Calculated properties

Crystal; Space group; System; Theory; Remark; Result
monoclinic HfO2; -; (Sc_Hf + Sr_Hf) complex; r2SCAN; "the host may rearrange around Sc_Hf–Sr_Hf(-1); the host may rearrange around Sr_Hf(0)"; E_bind for Sc_Hf^{-} + Sr_Hf^{0} ⇌ (Sc_Hf-Sr_Hf)^{-} (energy cost of separating the pair) 0.58 eV
4H-SiC; P63mc; Mg on Si's site next to a vacancy of Si; HSE06; "Mg_Si–v_Si(-1) can rearrange into a lower defect; the host may rearrange around Mg_Si–v_Si(-1); Mg_Si–v_Si can rearrange into a lower defect; v_Si can rearrange into a lower defect"; E_bind for Mg_Si^{-} + V_Si^{0} ⇌ (Mg_Si-V_Si)^{-} (energy cost of separating the pair) 0.37 eV
alpha-Al2O3; R-3c; (Cl_O + N_O) complex; HSE06; -; "E_bind for Fermi level in the middle of the gap (energy cost of separating the pair) 0.61 eV; E_bind for neutral pair from neutral constituents (energy cost of separating the pair) 5.78 eV"
wurtzite AlN; -; (Si_Al + Zn_Al) complex; HSE06; -; "E_bind for Si_Al^{+} + Zn_Al^{0} ⇌ (Si_Al-Zn_Al)^{+} (energy cost of separating the pair) 0.18 eV; E_bind for Si_Al^{+} + Zn_Al^{-} ⇌ (Si_Al-Zn_Al)^{0} (energy cost of separating the pair) 0.65 eV"
rutile (TiO2); -; (F_O + F_O) complex; HSE06; sensitive to the host's soft mode; "E_bind for Fermi level at the host's own trapped hole's level (energy cost of separating the pair) 0.07 eV; E_bind for Fermi level in the middle of the gap (energy cost of separating the pair) 0.07 eV; E_bind for Fermi level at the host's own trapped electron's level (energy cost of separating the pair) 0.03 eV; E_bind for neutral pair from neutral constituents (energy cost of separating the pair) 0.03 eV"
α-quartz GeO2; P3_121; (Al_Ge + F_O) complex; PBE0; Al_Ge–F_O(-2) is lower with its parts further apart; E_bind for Al_Ge^{-} + F_O^{-} ⇌ (Al_Ge-F_O)^{2-} (energy cost of separating the pair) -0.88 eV
h-BN; -; (C_B + V_B) complex; PBE0; v_B can rearrange into a lower defect; "E_bind for C_B^{+} + V_B^{-} ⇌ (C_B-V_B)^{0} (energy cost of separating the pair) 1.67 eV; E_bind for C_B^{0} + V_B^{-} ⇌ (C_B-V_B)^{-} (energy cost of separating the pair) 2.69 eV; E_bind for C_B^{0} + V_B^{2-} ⇌ (C_B-V_B)^{2-} (energy cost of separating the pair) 2.56 eV"
β-Ga2O3; C2/m; C on O's site next to Li on Ga's site; HSE06; C_O–Li_Ga(+4) has rearranged away from the named sites; E_bind for Fermi level in the middle of the gap (energy cost of separating the pair) 5.87 eV